Calculations on CoAsS [Pmn21] (relaxed from the Pmn2_1 phase) with revTPSS (remark: doubtful: it includes the strain energy of another functional's geometry) yield a relative energy vs. the Pca21 polymorph of 14.68 meV atom⁻¹.